substitutional P on the Al sublattice at the Σ7 (321)/[-111] STGB in CsCl-type NiAl (1 solute atom per 0.92 nm²) was studied in GGA-PBEsol (remark: not checked against measurements), where its minimum segregation energy over all sites, relative to a substitutional site in bulk NiAl (negative if bound) equals -0.93 eV.